At the r2SCAN level, Mg2RhZn (space group Pm) shows a unscreened plasma energy of free electrons of 4.32 eV, a least unscreened plasma energy over polarisations of 3.31 eV, a lowest plasmon of 13.41 eV, a plasmonic quality −ε1/ε2 at 633 nm of 0.17, a sunlight absorbed by an opaque piece of 40 % and a daylight through a 10 nm film of 30 %.
According to r2SCAN, Ca2PdPt4Ge3 (space group P-4m2) has a unscreened plasma energy of free electrons of 3.66 eV, a least unscreened plasma energy over polarisations of 2.95 eV, a lowest plasmon of 14.63 eV, a plasmonic quality −ε1/ε2 at 633 nm of 0.33, a sunlight absorbed by an opaque piece of 40 % and a daylight through a 10 nm film of 32 %.
At the r2SCAN level, Ag3Sn (space group Fm-3m) shows a unscreened plasma energy of free electrons of 6.66 eV, a lowest plasmon of 10.73 eV, a plasmonic quality −ε1/ε2 at 633 nm of 0.20, a sunlight absorbed by an opaque piece of 33 %, a daylight through a 10 nm film of 17 % and a mean interband ε2 from 800 to 2500 nm of 21.
According to r2SCAN, Ca2Mg5Ag5 (space group Pmmm) has a unscreened plasma energy of free electrons of 5.96 eV, a least unscreened plasma energy over polarisations of 5.25 eV, a lowest plasmon of 8.82 eV, a plasmonic quality −ε1/ε2 at 633 nm of 2.3, a sunlight absorbed by an opaque piece of 18 % and a daylight through a 10 nm film of 45 %.
According to r2SCAN, LaYGa2 (space group P4/mmm) has a unscreened plasma energy of free electrons of 3.87 eV, a least unscreened plasma energy over polarisations of 3.04 eV, a lowest plasmon of 13.03 eV, a plasmonic quality −ε1/ε2 at 633 nm of 0.12, a sunlight absorbed by an opaque piece of 38 % and a daylight through a 10 nm film of 17 %.
At the r2SCAN level, Fe2CoSi (space group Immm) shows a unscreened plasma energy of free electrons of 5.61 eV, a least unscreened plasma energy over polarisations of 5.35 eV, a lowest plasmon of 20.42 eV, a sunlight absorbed by an opaque piece of 41 %, a daylight through a 10 nm film of 26 % and a width of hyperbolic range of 0.00 eV.
According to r2SCAN, Ta2NbGa (space group P4/mmm) has a unscreened plasma energy of free electrons of 4.19 eV, a least unscreened plasma energy over polarisations of 3.82 eV, a lowest plasmon of 20.91 eV, a sunlight absorbed by an opaque piece of 40 %, a daylight through a 10 nm film of 16 % and a width of hyperbolic range of 0.00 eV.
According to r2SCAN, ZrCu2Al5 (space group I4/mmm) has a unscreened plasma energy of free electrons of 5.17 eV, a least unscreened plasma energy over polarisations of 3.44 eV, a lowest plasmon of 16.81 eV, a sunlight absorbed by an opaque piece of 40 %, a daylight through a 10 nm film of 17 % and a width of hyperbolic range of 0.14 eV.